rhombohedral digallium trisulfide [R-3c] | r2SCAN meta-GGA | modulus of elasticity in shear 33 GPa | modulus of elasticity 88 GPa
ω-Al₇Cu₂Rh, (111) face | r2SCAN meta-GGA | WF 4.24 eV